DFT results

cubic Fr2CeCuCl6 [Fm-3m, #225] / r2SCAN+U / formation enthalpy: -2.09 eV per atom
tetragonal YTaRh2 [P4/mmm, #123] / r²SCAN / worst-axis ρ0λ: 27.2 ×10⁻¹⁶ Ω m²